Within r2SCAN meta-GGA, Na1 P2 S6 Tb1 (space group P-1) is found to have a rms displacement at 298 K (P, a) of 0.106 Å, a rms displacement at 298 K (P, b) of 0.103 Å, a rms displacement at 298 K (P, c) of 0.095 Å, a rms displacement at 298 K (S, a) of 0.127 Å, a rms displacement at 298 K (S, b) of 0.119 Å and a rms displacement at 298 K (S, c) of 0.115 Å.
Within r2SCAN meta-GGA, K1 Na1 S1 (space group Pnma) is found to have a rms displacement at 298 K (S, a) of 0.117 Å, a rms displacement at 298 K (S, b) of 0.112 Å and a rms displacement at 298 K (S, c) of 0.122 Å.